Simulation summary

DFT (LDA) run on Zr5Si3N (space group #162) finished: electronic density of states near the Fermi level (within about 0.4 eV) = 0.455 states/eV per atom
N12 run on magnesium cadmium zinc sulfide (Mg2CdZn2S5) (space group #119), (1 0 0) slab, 3.9 Å thick film (remark: doubtful: it includes the strain energy of another functional's geometry) finished: surface energy γ = 0.35 J/m2
WC run on intermetallic Mo3Ru5 (space group #187), Fe at the Mo position (site 2 of 2), 16.7% Fe substitution finished: electronic density of states near the Fermi level (within about 0.4 eV) = 0.987 states/eV per atom
MVS run on aluminum sulfide (Al5S8) (space group #216), (0 0 1) slab, 14.7 Å thick film finished: work function Φ = 6.44 eV